Calculations on TiBr3 (space group P-1, no. 2) with DFT (LDA) (remark: doubtful: it includes the strain energy of another functional's geometry) yield a formation energy of -1.61 eV/atom. When TiBr3 (BiI3 type, R-3) is measured, the formation enthalpy is -131.5 kcal/mol (298 K).
With DFT-PBE, we obtain for AgRu3 (space group P4/mmm, no. 123) (remark: doubtful) a mean Fermi velocity of 3.722 10⁵ m/s.
Calculations on Al4GaAs5 (1 0 0) (space group I-4, no. 82) (13.5 Å film) with DFT-r2SCAN (remark: doubtful: it includes the strain energy of another functional's geometry) yield a surface energy of 1.47 J/m2.
Calculations on substitutional boron in BC8 C (1 in 32) with SevenNet-0 (machine-learned potential) yield a substitution energy of 1.56 eV.